Simulation summary

Calculations on WSn2S5Se in Cm with r2SCAN+rVV10 yield a mean bond length between the W site and its 6 nearest neighbours of 2.474 angstrom.

With r2SCAN, we obtain for Ba4W2SO7 in C2/m, monoclinic a mean bond length between the W site and its 6 nearest neighbours of 2.085 angstrom.

With r2SCAN, we obtain for Nb3Mo2WC2N4 in Cm, monoclinic a mean bond length between the W site and its 6 nearest neighbours of 2.180 angstrom.

With PBEsol, we obtain for SrWF6 in C2/m, monoclinic a mean bond length between the W site and its 6 nearest neighbours of 1.973 angstrom.

Calculations on Mg2ScWO6 in C2/m, monoclinic with r2SCAN yield a mean bond length between the W site and its 6 nearest neighbours of 1.968 angstrom.